{"compound": "the reaction AlH(N(CH3)3)* → AlH* + N(CH3)3* on Al-terminated Al3Ti(110)", "method": "rev-vdW-DF2", "r(Al···N) of the scissile bond in the transition structure [Å]": 3.10, "absolute value of the transition-state imaginary frequency, frozen slab [1/cm]": 33, "q_Bader(ads) at the TS [e]": -0.12, "zero-point energy correction to the forward activation energy [eV]": -0.05}